formula; space group; system; functional; remark; ⁶⁹Ga quadrupole coupling constant [MHz]; atomic spin population (Voronoi partitioning) [electrons]
beta-gallia; C2/m; pair made of an oxygen interstitial and an oxygen interstitial (Oᵢ–Oᵢ), charge -1, spin 1/2, about Ci symmetry, nucleus: Ga with 4 O at 1.84 to 1.88 Å, 2.48 Å from the atom with the most spin, mean of 2 alike; PBEsol on HSE06 geometries; this charge is never the stable one; -14.0; 0.001
hexagonal gallium(III) nitride; -; gallium–nitrogen divacancy (VGa–VN), charge +2, spin 1, about Cs symmetry, nucleus: Ga with 4 N at 1.93 to 1.95 Å, 1.93 Å from the atom with the most spin, mean of 2 alike; PBEsol on HSE06 geometries; -; 11.1; -0.003
indium gallium zinc oxide (InGaZnO₄); P2/m; pair made of gallium on the zinc site and a vacant indium site (GaZn–VIn), Ga and Zn ordered in rows, charge -1, spin 1/2, on the In site with 6 O at a mean 2.19 Å, about Cs symmetry, nucleus: Ga with 4 O at 1.81 to 1.90 Å, part of the defect, 5.72 Å from the atom with the most spin; PBEsol on HSE06 geometries; -; -12.7; 0.000